* Nb₂AsP (Cm), +3% uniaxial strain along [001]: r2SCAN maximum first-shell bond length around arsenic 2.643 Å, average Poisson strain -0.953 %
* In4GaAs3Sb2 (Imm2): r2SCAN maximum first-shell bond length around arsenic 2.924 Å